Simulation summary

| Compound | Symmetry | System | Method | Distance between Cr and its closest neighboring atom at the core, charge -1 [Å] | net atomic charge of Cr at the dislocation core from Löwdin population analysis, charge state -1 [e] | Hirshfeld moment on the Cr atom at the dislocation core (q = -1) [Bohr magnetons] | Distance of the lowest-energy site from the dislocation core centre, charge state -1 [Å] | ΔV/V (Voronoi) of its most favorable site in the clean core (q = -1) [%] |
|---|---|---|---|---|---|---|---|---|
| Si | Fd-3m, #227 | Cr substituting for Si at an undissociated screw dislocation, Burgers vector 1/2⟨110⟩, line along ⟨110⟩, core structure: glide set, reconstructed with a double period, one defect per 15.4 Å of line | r2SCAN | 2.35 | 0.72 | 3.14 | 0.7 | 4.5 |